{"compound": "Cu2CdSiSe4(010) (Pmn2_1)/Mg3Sb2(10-11) (P-3m1) stack", "method": "r²SCAN+rVV10", "work of separation [J/m²]": 0.49, "shortest distance across [Å]": 2.44, "interface dipole [eV]": 0.54}
{"compound": "crystalline Mo3VN4/a-Al2O3 interface", "method": "r2SCAN", "remark": "a learned potential made the glass", "work function of the parted electrode [eV]": 3.562, "unrelaxed work of separation [J/m²]": 1.597}